First-principles data

| Compound | Symmetry | Method | Remark | Mixing energy relative to BaSrTi₂O₆ and BaCaTi₂O₆ in the P4mm structure [meV per atom] |
|---|---|---|---|---|
| Ba₂SrCaTi₄O₁₂ | I4mm | vdW-DF-cx | doubtful: it includes the strain energy of another functional's geometry | 1.069 |